Computed values

(001)Si/SiO<sub>2</sub> structure, Si atom (bonded to 4 O at 1.57 to 1.77 Å; 2.5 Å from the defect's centre; 5.3 Å into the amorphous SiO2 from the interface) at a Si dangling bond (backed by three O) (charge +1; 3.4 Å into the amorphous SiO2 from the interface) in a stack by PBEsol ΔSCF on HSE06 geometries (remark: atoms' shifts narrowly missed their lab check; one small model of the interface; a final state kept from drawing electrons into an empty level; the frozen core made Si's shifts 12% too large in test molecules; includes this model's interface dipole) -> core-level Si 2p binding-energy shift (relative to the mean line inside the Si without the defect) 5.62 eV, initial-state part of the Si 2p shift (relative to the mean line inside the Si without the defect) 3.31 eV, final-state (screening) part of the Si 2p shift (relative to the mean line inside the Si without the defect) 2.31 eV
diamond cubic silicon, pair made of a substitutional gallium atom and a substitutional selenium atom, charge +1, atom: Si with 3 Si at 2.35 to 2.36 Å and 1 Se at 2.46 Å, 2.5 Å from the defect by r2SCAN ΔSCF (remark: such values missed their lab check; one k-point can split like atoms by about 0.3 eV; the frozen core may make Si's shifts 10 to 20% too large) -> core-level Si 2p binding-energy shift (relative to the perfect crystal) 1.16 eV, initial-state part of the Si 2p shift (relative to the perfect crystal) 1.20 eV, final-state (screening) part of the Si 2p shift (relative to the perfect crystal) -0.04 eV
SiO<sub>2</sub> on the basal planes of 4H-SiC, Si atom (bonded to 3 C at 1.88 to 1.89 Å and 1 Si at 2.15 Å; bonded to the added Si; 5.7 Å into the 4H-SiC from the interface at the Si face (0001) of 4H-SiC) at Si on C's site (charge 0; 6.4 Å into the 4H-SiC from the interface at the Si face (0001) of 4H-SiC) in a stack by PBEsol ΔSCF on HSE06 geometries (remark: atoms' shifts narrowly missed their lab check; one small model of the interface; the frozen core made Si's shifts 12% too large in test molecules) -> core-level Si 2p binding-energy shift (relative to the same atom without the defect) -0.68 eV, initial-state part of the Si 2p shift (relative to the same atom without the defect) -0.52 eV, final-state (screening) part of the Si 2p shift (relative to the same atom without the defect) -0.16 eV